{"compound": "monoclinic In₃Ga₄SbAs₆", "space_group": "Cm, no. 8", "system": "(001)-plane biaxial strain: -1%", "method": "r2SCAN", "atomic volume [Å³ per atom]": 25.6}